DFT results

monoclinic CrPTe$_{3}$ (#12) by rev-vdW-DF2 => density 5.737 g/cm^3, ⟨d$_{NN}$⟩ 2.570 Å, length of lattice vector a 6.862 Å, b lattice parameter 11.73 Å, c-axis lattice parameter 7.082 Å, conventional-cell β 108.9 degrees
CrC (I41/amd), on the lattice of CrB by TASK (remark: doubtful: a control may not isolate what it is meant to, or may not be quite as described) => net spin moment 1.0 Bohr magnetons per atom